monoclinic Sc6As2PSe3 in No. 12, -1.2% uniaxial strain along [100] by DFT-PBEsol => density of states within about 0.4 eV of the Fermi level 0.393 states/eV per atom, energy relative to the unstrained cell 1.321 meV/atom, uniaxial stress, positive in tension -1.816 GPa
TaCoIrAl in Pmmm, on the lattice of TaRuIrAl by HSEsol => computed band gap 0.00 eV
tetragonal Mg2YAg3 in No. 123, on the lattice of Mg2YPd3 by DFT-HSE06 => computed band gap 0.00 eV
trigonal Sn5Si2C in No. 156 by DFT-PBEsol => volume 25.8 Å³/atom
cubic LiAgSe in No. 216 by AM05 => formation energy -0.63 eV/atom
cubic BTaO4 in No. 216 by DFT-PBEsol (remark: doubtful) => hole mass (harmonic mean over directions) 1.879 m_e
SnGeS3 in R-3 by rVV10 => bulk modulus 36 GPa
rhombohedral ScInAl2N4 in No. 160, +1% biaxial strain in the (0001) plane by PBEsol on HSE06 bands with spin–orbit coupling => electron mobility at 300 K (mean over directions) 133.3 cm²/(V s), electron mobility at 300 K (in the strained plane, on average) 147.5 cm²/(V s), electron mobility at 300 K (normal to the strained plane) 104.8 cm²/(V s), hole mobility at 300 K (mean over directions) 87.72 cm²/(V s), hole mobility at 300 K (in the strained plane, on average) 40.13 cm²/(V s), hole mobility at 300 K (normal to the strained plane) 182.9 cm²/(V s)
tetragonal KRbAg2Se2 in No. 99 by r²SCAN+rVV10 => energy of mixing from KAgSe and RbAgSe in the P4/nmm structure 4.751 meV/atom
orthorhombic TiVNi6 in No. 65 by DFT-r2SCAN => density 8.399 g/cm³, mean distance to the nearest neighbour 2.469 Å, lattice constant a 4.978 Å, lattice constant b 7.187 Å, lattice constant c 4.985 Å, mean distance from the V site to its 12 nearest neighbours 2.500 Å
rhombohedral In3Ga3Al2Sb8 in No. 160 by DFT-HSE06 => computed band gap 0.42 eV
B2 NiAl in No. 221, +2% uniaxial strain along [110] by PET-MAD-S 1.6 (machine-learned potential) => lowest optical phonon at the zone centre (negative if imaginary) 288.6 cm⁻¹
tetragonal CdAgCu in No. 107 by DFT-PBEsol => lowest optical phonon at the zone centre (negative if imaginary) 120.4 cm⁻¹, resistivity from phonons at 300 K (in the basal plane) 4.310 μΩ cm, resistivity from phonons at 300 K (along c) 5.393 μΩ cm, electron-phonon coupling constant λ 0.291, electrons' mean free path at 300 K 18.56 nm
CaLaTi2O6 in R32 by DFT-r2SCAN => lattice constant a 5.518 Å, lattice constant c 13.37 Å, density 5.238 g/cm³, mean distance to the nearest neighbour 2.062 Å
ZrInZn2 in P4/mmm by DFT (LDA) => density of states within about 0.2 eV of the Fermi level 0.358 states/eV per atom
tetragonal Zn2Ag2Al in No. 139 by DFT-PBEsol => resistivity times mean free path, ρλ (in the basal plane) 7.732 10⁻¹⁶ Ω m², resistivity times mean free path, ρλ (along c) 10.14 10⁻¹⁶ Ω m², Poisson's ratio (Hill average) 0.371, longitudinal speed of sound in a polycrystal 4.187 km/s, transverse speed of sound in a polycrystal 1.897 km/s, elastic Debye temperature 255.2 K
orthorhombic BaZnInGa2 in No. 44 by r²SCAN-L => computed band gap 0.00 eV
monoclinic Ag2ZnSiS2TeSe in No. 8 by MACE-MPA-0 (machine-learned potential) => volume 24.4 Å³/atom
hexagonal TiAs in No. 187 by HSE12s => lowest optical phonon at the zone centre (negative if imaginary) 243.6 cm⁻¹
rhombohedral Na2CuRhCl6 in No. 146 by DFT-r2SCAN => formation energy -1.29 eV/atom
ScAl4N5 in I-4m2, -2.25% uniaxial strain along [100], other dimensions held by DFT-r2SCAN => mean distance to the nearest neighbour 1.902 Å, shortest distance from Sc to its first shell of neighbours 2.053 Å, longest distance from Sc to its first shell of neighbours 2.058 Å
AlBN2 in Pmc21 by DFT-r2SCAN => lattice constant a 2.825 Å, lattice constant b 5.003 Å, lattice constant c 4.554 Å, density 3.395 g/cm³, mean distance to the nearest neighbour 1.659 Å
rhombohedral Eu3Sn2Se2Te3 in No. 160 by DFT-PBEsol => volume 30.0 Å³/atom
monoclinic LaY3PSbBi2 in No. 6 by PET-MAD-S 1.6 (machine-learned potential) => bulk modulus 55 GPa